Calculated properties

Task: estimate the r2SCAN meta-GGA result for the (105) Al2Pt2Ca surface in I4/mmm, No. 139.
Answer: surface formation energy 1.29 J/m^2

Task: estimate the optB88-vdW result for AlSbTeS2 in Cmc21.
Answer: ΔHf -0.57 eV atom⁻¹

Q: What does r2SCAN+U give for Ti5Mn6Ge7O30 in P-1, No. 2?
A: The calculated band gap with SOC is 2.61 eV.

Task: estimate the DFT (PBEsol) result for LuHf3Be4Ge4 in P-6m2.
Answer: G 109 GPa and modulus of elasticity in tension 257 GPa

Q: What does TASK give for GeSi2As3 in Cm, No. 8?
A: The TASK-calculated energy separation between the lowest direct gap and the fundamental gap is 0.29 eV.

Task: estimate the r2SCAN meta-GGA result for Zr5N4 in I4/m, No. 87 (spin-orbit: if heavy).
Answer: α²F-weighted log-average phonon energy from r2SCAN, including any correction for SOC 27.1 meV, intrinsic London penetration depth from r²SCAN, with any correction for spin-orbit coupling 64 nm, clean-limit coherence length (r2SCAN, with any SOC correction) 27 nm, relative width of the superconducting gap distribution on the Fermi surface in r2SCAN, with any spin-orbit coupling correction 61 % and λep⟨(ħω)²⟩ in r²SCAN, including any correction for spin–orbit coupling 1096 meV²

Task: estimate the r2SCAN meta-GGA result for MgTiO3 (magnesium titanium trioxide) in R-3c, No. 167.
Answer: G 103 GPa and modulus of elasticity in tension 265 GPa

Q: What does r2SCAN+rVV10 give for DySi3O in P21/m (remark: 4f moments left out)?
A: The net spin moment is 0.00 μ_B/atom.

Q: What does r2SCAN+U, with independent particles give for TiZr2O3 in P-62m, No. 189 (gap: HSE06, wavelength: 430, period: 100, width: 30, height: 150)?
A: The thin-film refractive index (n) at λ = 430 nm is 2.54 and the imaginary part of the film's refractive index at 430 nm is 3.02.

Task: estimate the r2SCAN meta-GGA result for MgNa6Br8 in Fm-3m, No. 225.
Answer: net spin moment 0.00 μ_B/atom

Q: What does HSE06 hybrid DFT give for Al4Ge3O12 in C2/m, No. 12?
A: The calculated minimum vertical gap between the valence and conduction bands is 4.89 eV, the calculated band gap with SOC is 4.89 eV, the calculated density is 4.70 g cm⁻³ and the energy above the lowest-energy combination of other phases is 22 meV/atom.

Q: What does HSE06, on the structure from r2SCAN+U, of the electrons alone, at long wavelengths give for Ca4CrV3O12 in P-1?
A: The refractive index n (HSE06) is 2.456 and the birefringence at the HSE06 level is 0.094.